DFT results

At the r²SCAN+rVV10 level, Al2AmSe4 (Cccm) shows a site moments (Am) of 6.68 μB.
At the r²SCAN level, tetragonal EuMg₂Si₂ (No. 139) shows a site moments (Eu) of 6.87 μB.
According to r²SCAN, rhombohedral Cs₂BiCu₃F₁₂ (No. 166) has a site moments (Cu) of 0.96 μB.
According to r²SCAN, Zr2CrPd (P4/mmm) has a site moments (Zr) of -0.35 μB and a site moments (Cr) of 2.31 μB.